Calculated properties

Q: What does ωB97M-V//ωB97X-D3(BJ) give for the reactant complex of the gas-phase oxidative addition Ru(cod)(CO)2 + NH3 → RuH(NH2)(cod)(CO)2 (singlet; cod: 1,5-cyclooctadiene) (remark: not checked against measurements)?
A: The enthalpy at 298 K with respect to the infinitely separated reactants is -78.0 kJ/mol.

Task: estimate the PBE0-D3(BJ)//ωB97X-D3(BJ) result for the reactant complex of the gas-phase oxidative addition RhCl(PF3)2 + N2H4 → Rh(NH2)2Cl(PF3)2 (singlet) (remark: not checked against measurements).
Answer: enthalpy at 298 K with respect to the infinitely separated reactants -155.5 kJ/mol